First-principles data

Q: What does RPBE ΔSCF on r²SCAN+rVV10 geometries give for an N atom (bonded to 2 H and C, and to Ir of the surface) of intact adsorbed aniline on bare Ir(111) (coverage 0.98 per nm²) (remark: its lab check passed, but had no case like this)?
A: The BE(N 1s) relative to the Fermi edge with single-line experimental calibration is 400.32 eV.

Q: What does PBEsol ΔSCF on r²SCAN+rVV10 geometries give for an N atom (in C6H18N3Sn; bonded to 2 C and Sn; N-C 1.41 to 1.45 Å, N-Sn 2.12 Å) of reacted Sn(NMe2)4 (split into C6H18N3Sn (on Ru) and C2H6N (on Ru)) on Ru(0001), with a quarter layer of O in hcp hollows (2×2) (coverage 0.99 per nm²) (remark: its lab check passed, but had no case like this; other products may be lower)?
A: The BE(N 1s) relative to the Fermi edge with single-line experimental calibration is 397.77 eV.

Task: estimate the HSE06 ΔSCF on r²SCAN+rVV10 geometries result for a surface N atom (bonded to 3 Si; 3.0 Å below the surface's top heavy atom; one of 11 alike) of a-Si3N4 with 4.3 NH2/nm² and 4.3 NH/nm² (remark: its lab check passed, but had no case like this; one small patch, and a learned potential made the glass; the surface is metastable, as it has a lower form).
Answer: binding energy E_b of the nitrogen 1s level with respect to the vacuum level on a scale anchored to one measured peak 401.18 eV and N 1s chemical shift referenced to the substrate's own N 1s line 0.10 eV

Task: estimate the PBEsol ΔSCF on r²SCAN+rVV10 geometries result for an N atom (in C3H8N; bonded to 2 C, and to Hf of the surface) of the adsorbed product of the step Hf(NEtMe)4 → Hf(NEtMe)3* + NEtMe* on bare monoclinic-phase HfO2 (-111) substrate (surface concentration Γ = 0.76 nm⁻²) (remark: its lab check passed, but had no case like this; the product may have lower forms).
Answer: N 1s binding energy (referenced to the vacuum level of the adsorbate-free surface, calibrated to one measured line) 402.17 eV

Task: estimate the PBEsol ΔSCF on r²SCAN+rVV10 geometries result for an N atom (in a molecule with no bond to the surface; bonded to N and C; accepting an H bond from O) of intact adsorbed benzotriazole on amorphous SiO2 with 4.1 OH groups/nm² (surface concentration Γ = 0.69 nm⁻²) (remark: its lab check passed, but had no case like this; one small patch, and a learned potential made the glass; the surface is metastable, as it has a lower form).
Answer: N 1s binding energy (referenced to the vacuum level of the adsorbate-free surface, calibrated to one measured line) 405.53 eV

Task: estimate the HSE06 ΔSCF on r²SCAN+rVV10 geometries result for a surface N atom (bonded to 2 H and Al, and to B of the adsorbate; donating 2 H bonds to N; 0.1 Å above the adsorbate-free surface's top heavy atom) beside intact adsorbed BF3 on AlN(0001), with NH2 on three in four of the top Al atoms and NH3 on the rest (coverage 1.00 per nm²) (remark: its lab check passed, but had no case like this; the slab has an unscreened polarization field; the slab's own field lowers the top's lines by roughly 0.55 eV against the substrate's).
Answer: N 1s binding energy (referenced to the vacuum level of the adsorbate-free surface, calibrated to one measured line) 402.59 eV and N 1s chemical shift referenced to the substrate's own N 1s line 1.83 eV

Q: What does r²SCAN ΔSCF on r²SCAN+rVV10 geometries give for an N atom (bonded to 2 C) of gaseous N,N'-diisopropylacetamidine (HiPr-amd) (isolated molecule)?
A: The binding energy E_b of the nitrogen 1s level with respect to the vacuum level on a scale anchored to one measured peak is 402.73 eV, the N 1s binding energy shift relative to N bonded to 3 H in gas-phase NH3 is -2.79 eV, the N 1s BE shift, initial-state part (reference: N bonded to 3 H in gas-phase NH3) is -0.79 eV and the screening contribution to the N 1s binding energy shift with respect to N bound to 3 H atoms in gaseous NH3 is -2.00 eV.

Task: estimate the r²SCAN ΔSCF on r²SCAN+rVV10 geometries result for an N atom (in C6H18HfN3; bonded to 2 C and Hf; one of 3 alike) of the adsorbed product of the step O-H* + Hf(NMe2)4 → O-Hf(NMe2)3* + HNMe2 on Ge(100)-(2×1) slab with one OH at the same end of every dimer in a row and one H at the opposite end (surface concentration Γ = 0.78 nm⁻²) (remark: its lab check passed, but had no case like this; the product may have lower forms).
Answer: N 1s binding energy (referenced to the vacuum level of the adsorbate-free surface, calibrated to one measured line) 402.56 eV

Task: estimate the r²SCAN ΔSCF on r²SCAN+rVV10 geometries result for a surface N atom (bonded to 2 H and Si; level with the surface's top heavy atom; one of 4 alike) of Si(100)-(2×1), with one NH2 and one H on each dimer, and every NH2 on the same side of the row.
Answer: binding energy E_b of the nitrogen 1s level with respect to the vacuum level on a scale anchored to one measured peak 402.50 eV

Task: estimate the PBEsol ΔSCF on r²SCAN+rVV10 geometries result for an N atom (in C2H6N; bonded to 2 C, and to Ti of the surface) of the adsorbed product of the step SiMe3(NMe2) → SiMe3* + NMe2* on bare TiN(100) (coverage 0.86 per nm²) (remark: its lab check passed, but had no case like this; the product may have lower forms; the hole is probably overscreened in this small cell).
Answer: BE(N 1s) relative to the Fermi edge with single-line experimental calibration 398.05 eV and N 1s chemical shift referenced to the substrate's own N 1s line 0.62 eV

Task: estimate the r²SCAN ΔSCF on r²SCAN+rVV10 geometries result for an N atom (in C4H12N, which has no bond to the surface; bonded to 3 H and C; donating 2 H bonds to O) of reacted BuNH2 (turned into C4H12N (with H from the slab, with no bond to the surface)) on hydroxylated anatase TiO2(001) surface (4.7 terminal OH/nm²) (surface concentration Γ = 0.78 nm⁻²) (remark: the real surface's full reconstruction is left out; other products may be lower).
Answer: N 1s binding energy (referenced to the vacuum level of the adsorbate-free surface, calibrated to one measured line) 407.24 eV

Q: What does HSE06 ΔSCF on r²SCAN+rVV10 geometries give for an N atom (bonded to N and C) of intact adsorbed benzotriazole on clean α-Al2O3(0001) (surface concentration Γ = 0.73 nm⁻²) (remark: its lab check passed, but had no case like this; less sure, as electrons probably drifted into a level that the hole pulls down)?
A: The N 1s binding energy (referenced to the vacuum level of the adsorbate-free surface, calibrated to one measured line) is 405.13 eV.